Compound & Case & Method & Remark & Total energy relative to the AbC AbC-stacked bilayer [meV per unit cell] & Interlayer spacing d (between the facing atomic planes) [Å] \\
\hline
a bilayer of BiTeCl (Cl-Bi-Te from the bottom) on BiTeCl (Te-Bi-Cl from the bottom) in AbC BcA stacking & sites lettered from the bottom, anions in capitals & optB86b-vdW & not checked against measurements; sensitive to the choice of valence shells & -5.41 & 2.678 \\
a parallel bilayer of CdCl2 in AbC CaB stacking & sites lettered from the bottom, anions in capitals & optB86b-vdW & not checked against measurements & 63.48 & 3.590 \\